compound  case  theory  remark  result
aqueous cleavage of the Zn-O bond of Zn(OH)(H2O)2-OZn(OH)(H2O)2 (a cluster model of an oxide of In, Ga, Zn or Sn, such as IGZO or ITO) by water  3 further explicit waters, in pure water, hydrolysis  PBE0-D3(BJ)/SMD//B3LYP-D4  this method missed its lab check; includes the metal's uptake of water; the metal may hold too few waters; forms with a further bridge, which can be much lower, were left out  Gibbs energy of the reactant complex relative to the separated reactants (25 °C) -19.4 kJ/mol; Gibbs energy of the transition state relative to the separated reactants (Zn-O breaks, 25 °C) 20.6 kJ/mol; Gibbs energy of the product complex relative to the separated reactants (25 °C) -8.9 kJ/mol
aqueous cleavage of the Ge-Ge bond of GeH2(GeH3)-GeH3 (a cluster model of germanium) by water (helped by F⁻)  3 further explicit waters, etchant at 1 mol/L, direct path with no adduct  LC-ωPBE-D3(BJ)/SMD//B3LYP-D4  this method missed its lab check  Gibbs energy of the reactant complex relative to the separated reactants (25 °C) 25.0 kJ/mol; Gibbs energy of the intermediate relative to the separated reactants (with the bond broken and a new group on the center, 25 °C) 158.2 kJ/mol; Gibbs energy of the second transition state relative to the separated reactants (2 H transfers, 25 °C) 162.2 kJ/mol; Gibbs energy of the product complex relative to the separated reactants (25 °C) 49.5 kJ/mol
the aqueous cleavage of the Si-O bond of Si(CH3)3-OSi(OH)3 (a cluster model of a silylated oxide or low-k film) by H2F3⁻  3 further explicit waters, etchant at 1 mol/L, direct path with no adduct  LC-ωPBE-D3(BJ)/SMD//B3LYP-D4  this method missed its lab check  Gibbs energy of the reactant complex relative to the separated reactants (25 °C) 15.1 kJ/mol; Gibbs energy of the transition state relative to the separated reactants (Si-F forms, Si-O breaks and 2 H transfers, 25 °C) 87.6 kJ/mol; Gibbs energy of the product complex relative to the separated reactants (25 °C) 15.7 kJ/mol
H₃PO₄-assisted water attack on B(OH)₂–OSi(OH)₃ with B–O bond rupture in the aqueous phase (molecular model of borosilicate glass)  3 further explicit waters, etchant at 1 mol/L, associative path  PBE0-D3(BJ)/SMD//B3LYP-D4  this method missed its lab check  Gibbs energy of the reactant complex relative to the separated reactants (25 °C) 12.3 kJ/mol; Gibbs energy of the first transition state relative to the separated reactants (B-O forms, 25 °C) 41.9 kJ/mol; Gibbs energy of the first intermediate relative to the separated reactants (adduct, 25 °C) 35.7 kJ/mol; Gibbs energy of the second intermediate relative to the separated reactants (adduct, 25 °C) 48.7 kJ/mol; Gibbs energy of the product complex relative to the separated reactants (25 °C) 21.1 kJ/mol
aqueous Si-Si bond oxidation reaction Si(SiH₃)₂(OH)-SiH₃ + H₂O₂ (cluster model of silicon)  6 further explicit waters, etchant at 1 mol/L, multistep oxidation  LC-ωPBE-D3(BJ)/SMD//B3LYP-D4  this method missed its lab check  Gibbs energy of the reactant complex relative to the separated reactants (25 °C) 20.6 kJ/mol; Gibbs energy of the first transition state relative to the separated reactants (Si-O forms and 2 H transfers, 25 °C) 81.3 kJ/mol; Gibbs energy of the intermediate relative to the separated reactants (adduct, 25 °C) 85.8 kJ/mol; Gibbs energy of the second transition state relative to the separated reactants (Si-O forms, Si-Si breaks, O-O breaks and 2 H transfers, 25 °C) 105.5 kJ/mol; Gibbs energy of the product complex relative to the separated reactants (25 °C) -488.8 kJ/mol
OH⁻-induced Si–H bond rupture in SiH(SiH₃)₂-H (a molecular model of silicon) in aqueous media  2 further explicit waters, etchant at 1 mol/L, associative path  ωB97M-V/SMD//B3LYP-D4  this method missed its lab check  Gibbs energy of the reactant complex relative to the separated reactants (25 °C) 30.7 kJ/mol; Gibbs energy of the first transition state relative to the separated reactants (Si-O forms, 25 °C) 36.4 kJ/mol; Gibbs energy of the first intermediate relative to the separated reactants (adduct, 25 °C) 21.8 kJ/mol; Gibbs energy of the second intermediate relative to the separated reactants (with the bond broken and a new group on the center, 25 °C) 47.1 kJ/mol; Gibbs energy of the product complex relative to the separated reactants (25 °C) -61.3 kJ/mol
Ge–Ge bond scission in Ge(SiH₃)₂(OH)-GeH₃ (SiGe cluster model) by aqueous F⁻  3 further explicit waters, etchant at 1 mol/L, direct path with no adduct  ωB97M-V/SMD//B3LYP-D4  this method missed its lab check  Gibbs energy of the reactant complex relative to the separated reactants (25 °C) 26.6 kJ/mol; Gibbs energy of the intermediate relative to the separated reactants (with the bond broken and a new group on the center, 25 °C) 109.1 kJ/mol; Gibbs energy of the second transition state relative to the separated reactants (H transfer, 25 °C) 131.3 kJ/mol; Gibbs energy of the product complex relative to the separated reactants (25 °C) 36.4 kJ/mol
Si-N bond-breaking step for H-rich SiN_x:H or polysilazane (cluster model SiH(NH₂)₂-NHSiH₃) reacting with the HF/H₃O⁺ pair in water  3 further explicit waters, etchant at 1 mol/L, its parts already together, associative path  LC-ωPBE-D3(BJ)/SMD//B3LYP-D4  this method missed its lab check  Gibbs energy of the reactant complex relative to the separated reactants (25 °C) -27.4 kJ/mol; Gibbs energy of the first transition state relative to the separated reactants (Si-F forms and 4 H transfers, 25 °C) -19.4 kJ/mol; Gibbs energy of the first intermediate relative to the separated reactants (adduct, 25 °C) -106.7 kJ/mol; Gibbs energy of the second transition state relative to the separated reactants (Si-O forms, 25 °C) -86.8 kJ/mol; Gibbs energy of the second intermediate relative to the separated reactants (adduct, 25 °C) -105.7 kJ/mol; Gibbs energy of the third transition state relative to the separated reactants (3 H transfers, 25 °C) -87.3 kJ/mol